Crystal, Symmetry, Case, Method, Remark, Electron effective mass m* [m_0], experiment
ScHSSe, Cmc21, +2% biaxial strain in the (010) plane, r2SCAN+rVV10, -, 1.05, -
Ga4AlInN6, R3, -, HSE06, -, 0.20, -
TaIrCuIn, F-43m, -, optPBE-vdW, doubtful: the gap is so narrow that the bands may be inverted, 1.08, -
C3H12AlN, R3m, +3.6% biaxial strain in the (11-20) plane, r²SCAN, -, 1.47, -
MgCd3ZnS3Se2, P1, P1 order with 47% unlike pairs, PBEsol, doubtful: it relaxed to a cell whose proportions differ from the given one's by over 8%, 0.13, -
C4H6N4O3Se2, P-1, -1.6% biaxial strain in the (100) plane, r2SCAN+D3(BJ), -, 3.38, -
HfTi2Pt4Sb4, Ama2, -, r²SCAN, -, 0.63, -
BaSrW2O8, I-4, -, r²SCAN, doubtful, 2.09, -
Ca4SbBr5, C2/m, "+3% uniaxial strain along [010], other dimensions held", PBEsol, -, 0.49, -
Pb2Cd4Se3Te3, Cm, -, r2SCAN-L, -, 0.38, -
Mg3CdF8, Cmmm, -1.5% biaxial strain in the (100) plane, LDA, -, 0.54, -
Pb6SiS8, F-43m, -, PBEsol, doubtful, 0.42, -
C20H17N3O3, P1, -, LDA, doubtful, 4.59, -
Ga2Sc3N5, C2/m, +2% biaxial strain in the (010) plane, r²SCAN, doubtful, 0.49, -
CuNCO, Cmcm, -, MS0, -, 0.55, -
SiC, P3m1, "+2% uniaxial strain along [1-100], other dimensions held", r²SCAN, -, 0.35, "unstrained SiC (alpha, wurtzite, P63mc): electron mass 0.6 m_e (300 K)"
CdAl2O4, R3m, -, r2SCAN+D3(BJ), -, 0.37, -
K2TeI6, R-3, -, TASK, -, 0.64, -
Sc2Ge2O7, C2/m, at 9 GPa, r²SCAN, doubtful, 2.37, -
KTlZn2P2, P-3m1, -, vdW-DF-cx, -, 0.32, -
GaAl7As8, Pmm2, -, r²SCAN, doubtful, 0.34, -
C6H11NO2, Pna21, at 6 GPa, rVV10, -, 1.93, -
C4H4N8O2, P21/c, +2.4% uniaxial strain along [001], r2SCAN+D3(BJ), -, 5.95, -
K2ScH5, P4/mmm, -, AK13, doubtful, 2.61, -
Zr2S3Se, Pm, -, LDA, -, 0.55, -
Cs2NaSbO4, I-4, -, HSE06, -, 0.44, -
Cs3NbO4, Imm2, -, LAK, -, 0.55, -
C2Sb2O6S2, C2/c, at 6 GPa, mBEEF, -, 1.01, -
Al5Ga3N8, C222, -1.5% uniaxial strain along [100], TASK, -, 0.36, -
AgHS, Aem2, -, LDA, -, 0.45, -
K2MgZrSe3S, P1, -, PBEsol, -, 0.48, -
CO2-III, Cmce, "+2.4% uniaxial strain along [100], other dimensions held", r2SCAN-L, -, 0.74, -